First-principles data

According to rev-vdW-DF2, the reaction Ir(CH2CHCH2)3* + O* → Ir(CH2CHCH2)2(CH2CHCH)* + OH* on Ir(111) precovered with 7.4 O per nm² (1.61 nm² cell) (remark: the barrier may be far too high, as the path may not begin at the reactant's lowest pose) has a C-H distance in the transition state (breaking bond) of 1.29 Å, a H-O distance in the transition state (forming bond) of 1.39 Å, a magnitude of the transition state's imaginary frequency (rigid slab) of 1141 cm-1, a net Bader charge on the adsorbate in the transition state of -0.24 e and a zero-point correction to the forward barrier of -0.19 eV.
At the rev-vdW-DF2 level, the reaction CH3OH* → CH2OH* + H* on Mo(321) precovered with 1.2 PhEt per nm² (1.67 nm² cell, PhEt: ethylbenzene) shows a C-H distance in the transition state (breaking bond) of 1.37 Å, a magnitude of the transition state's imaginary frequency (rigid slab) of 843 cm-1, a net Bader charge on the adsorbate in the transition state of -0.33 e and a zero-point correction to the forward barrier of -0.15 eV.
At the rev-vdW-DF2 level, HCOOH* dissociating to COOH* + H* on Ru(0001) at 3.1 Me-amd/nm² (1.59 nm² cell, Me-amd: N,N'-dimethylacetamidinate) shows a C-H distance in the transition state (breaking bond) of 1.35 Å, a magnitude of the transition state's imaginary frequency (rigid slab) of 202 cm-1, a net Bader charge on the adsorbate in the transition state of -0.61 e and a zero-point correction to the forward barrier of -0.11 eV.
At the rev-vdW-DF2 level, the reaction CH3CH2CH2* → CH3CHCH2* + H* on Rh(100) shows a C-H distance in the transition state (breaking bond) of 1.46 Å, a magnitude of the transition state's imaginary frequency (rigid slab) of 778 cm-1, a net Bader charge on the adsorbate in the transition state of -0.06 e and a zero-point correction to the forward barrier of -0.10 eV.
At the rev-vdW-DF2 level, the reaction Cu(iPr-amd)* → Cu(CH3CH(CH2)NC(CH3)NCH(CH3)CH3)* + H* on Al-terminated θ-CuAl2(001) precovered with 1.1 iPr-amd per nm² (1.83 nm² cell, iPr-amd: N,N'-diisopropylacetamidinate) shows a C-H distance in the transition state (breaking bond) of 1.56 Å, a magnitude of the transition state's imaginary frequency (rigid slab) of 1266 cm-1, a net Bader charge on the adsorbate in the transition state of -2.08 e and a zero-point correction to the forward barrier of -0.19 eV.
At the rev-vdW-DF2 level, c-C5H5(a) + O(a) → c-[CCHCHCHCH](a) + OH(a) on Pt(111) shows a C-H distance in the transition state (breaking bond) of 1.47 Å, a H-O distance in the transition state (forming bond) of 1.24 Å, a magnitude of the transition state's imaginary frequency (rigid slab) of 1527 cm-1, a net Bader charge on the adsorbate in the transition state of -0.52 e and a zero-point correction to the forward barrier of -0.16 eV.
At the rev-vdW-DF2 level, the reaction CH2* → CH* + H* on Al-terminated NiAl(100) shows a C-H distance in the transition state (breaking bond) of 1.61 Å, a magnitude of the transition state's imaginary frequency (rigid slab) of 1248 cm-1, a net Bader charge on the adsorbate in the transition state of -2.08 e and a zero-point correction to the forward barrier of -0.20 eV.
According to rev-vdW-DF2, the reaction Co(tmeda)Cl2* → Co(CH3N(CH3)CH2CHN(CH3)CH3)Cl2* + H* on Si-terminated CoSi2(111) precovered with 6.1 Co per nm² (1.49 nm² cell, tmeda: tetramethylethylenediamine) (remark: the barrier may be too high, as the path starts above the reactants' lowest state) has a C-H distance in the transition state (breaking bond) of 1.56 Å, a magnitude of the transition state's imaginary frequency (rigid slab) of 656 cm-1, a net Bader charge on the adsorbate in the transition state of -0.45 e and a zero-point correction to the forward barrier of -0.12 eV.
According to rev-vdW-DF2, C₂H₅* → C₂H₄* + H* on Si-terminated HfSi(210) (b < c < a) has a C-H distance in the transition state (breaking bond) of 1.60 Å, a magnitude of the transition state's imaginary frequency (rigid slab) of 681 cm-1, a net Bader charge on the adsorbate in the transition state of -0.51 e and a zero-point correction to the forward barrier of -0.15 eV.
At the rev-vdW-DF2 level, the reaction Pt(CH2CHCH2)2* → Pt(CH2CHCH2)(CH2CHCH)* + H* on Si-terminated PtSi(011) (axes b < a < c) precovered with 3.8 CH3 per nm² (1.58 nm² surface supercell) (remark: the barrier may be too high, as the path starts above the reactants' lowest state; the layer rearranges into a higher form than its reference, and a lower one may exist; the barrier may be too low, as DFT didn't follow the whole path) shows a C-H distance in the transition state (breaking bond) of 1.65 Å, a magnitude of the transition state's imaginary frequency (rigid slab) of 524 cm-1, a net Bader charge on the adsorbate in the transition state of -1.52 e and a zero-point correction to the forward barrier of -0.16 eV.
According to rev-vdW-DF2, Ni(CH₂CHCH₂)₂* → Ni(CH₂CHCH₂)(CH₂CCH₂)* + H* on the Ni-terminated δ-Ni₂Si(100) surface (b < a < c setting) with 4.8 I/nm² preadsorbed (1.05 nm² surface supercell) (remark: the barrier may be too high, as the path starts above the reactants' lowest state; the layer rearranges into a higher form than its reference, and a lower one may exist) has a C-H distance in the transition state (breaking bond) of 1.67 Å, a magnitude of the transition state's imaginary frequency (rigid slab) of 823 cm-1, a net Bader charge on the adsorbate in the transition state of -0.32 e and a zero-point correction to the forward barrier of -0.18 eV.